| Formula | Case | Method | Remark | Ni 2p3/2 BE (vs. E_F, one-point calibration to experiment) [eV] |
|---|---|---|---|---|
| pristine (010) facet of Pnma NiSi (smallest lattice constant b) | surface Ni atom (bonded to 4 Si, and to C and Co of the adsorbate; 0.1 Å above the adsorbate-free surface's top heavy atom) beside intact adsorbed CoCp(CO)2, adsorbed at a surface density of 0.89 × 10¹⁴ per cm² | RPBE ΔSCF on r2SCAN+rVV10 geometries | its lab check passed, but had no case like this; the thin slab distorts; the surface is metastable, as it has a lower form; partly dissociated, with a bond stretched by over 18%; its calibration, in a metal, may not carry over | 853.02 |
| Ni(111) (clean surface) | surface Ni atom (bonded to H and 9 Ni; level with the adsorbate-free surface's top heavy atom; one of 2 alike) beside reacted EtSH (split into C2H5S (on Ni) and H (on Ni)), adsorbed at a surface density of 1.20 × 10¹⁴ per cm² | PBEsol ΔSCF on r2SCAN+rVV10 geometries | its lab check passed, but had no case like this; its calibration, in a metal, may not carry over; other products may be lower; about the mean of a spin-split line | 851.90 |